Simulation summary

| Formula | Space group | Method | Main component Vzz of the EFG tensor at As [×10²¹ V/m²] | Electric field gradient asymmetry η at the arsenic nucleus | abs(CQ) for As [MHz] | max. NQR freq. (As) [MHz] |
|---|---|---|---|---|---|---|
| Cs₂Mg₃SiAs₄ | C222 | r2SCAN+rVV10 | 17.5 | 0.36 | 132 | 67.3 |